Sn₃Se₅S, 2D form
functional: PBE+D3(BJ)
computed E_gap: 0.88 eV

TiSiO4 (Cmmm), -2.25% biaxial strain in the (010) plane, other dimensions held
functional: PET-OMat-S (machine-learned potential)
remark: without LO-TO splitting
highest phonon wavenumber at q = 0 (without LO–TO splitting): 879 cm⁻¹

GeSn₂S₃Se₃ (Cm, monoclinic)
functional: rev-vdW-DF2
cell volume per atom: 23.5 Å^3/atom

CoAg (Pm3̄m, cubic)
functional: LDA
net spin moment: 0.77 μ_B/atom